First-principles data

- SiBr4 adsorbed on a bare TiSi2 (C54) (001) slab, 0.64 intact molecules per nm²: r2SCAN+rVV10 (remark: partly dissociated, with a bond stretched by over 18%; the thin slab distorts; the surface is metastable, as it has a lower form; at best metastable, as a reacted form is lower in r2SCAN+rVV10) closest bonding distance of adsorbate Br to surface Ti 2.54 Å, minimum Si–Si bond length, adsorbate to surface 2.57 Å, largest change in Br-Si bond length on adsorption 0.485 Å